{"compound": "Ti solute atom at the Σ9 (114) symmetric tilt grain boundary about the [1-10] axis in body-centred cubic W", "system": "solute on the W site 2.9 Å away from the interface plane, boundary area of 0.85 nm² per solute atom", "method": "r²SCAN", "remark": "this method missed its lab check", "dopant or impurity segregation energy, bulk W substitutional site as zero (negative if trapped) [eV]": 0.13}